Calculated properties

At the DFT-PBEsol level, Hf3NbO8 (I-42m) shows an atomic volume of 10.8 Å³/atom.